| Formula | Space group | Functional | Result | measured |
|---|---|---|---|---|
| BaLaMgSbO6 | P21/m | HSE06 | calculated Eg (direct) 5.34 eV | - |
| cubic Mg3P2 | Pn-3m | r2SCANh | calculated Eg (direct) 2.00 eV; volumetric mass density 2.09 g/cm3; energy above the convex hull of competing phases 200 meV/atom | Mg3P2 (Ia-3): band gap 1.6 eV (approximate value), density 2.055 g/cm³ |
| tetragonal Fe2MoO6 | P4_2/mmc | PBE | calculated Eg (direct) 0.84 eV | - |
| orthorhombic CsFe(OH)F3 | Pnma | r2SCAN | calculated Eg (direct) 2.30 eV | - |